Computed values

HSE06 hybrid DFT gives a defect pair of substitutional lutetium on the hafnium site and substitutional scandium on the hafnium site in monoclinic hafnium oxide (charge -1, spin 1/2, about C1 symmetry, nucleus: Hf with 7 O at 2.04 to 2.23 Å, 2.2 Å from the atom with the most spin) (remark: this charge is never the stable one; the isotropic part lacks core polarization) a hafnium-177 hyperfine interaction tensor eigenvalue closest to zero of -15.4 MHz, an intermediate-magnitude principal value of the ¹⁷⁷Hf hyperfine tensor of -16.3 MHz and a largest-magnitude principal value of the ¹⁷⁷Hf hyperfine tensor of -17.9 MHz.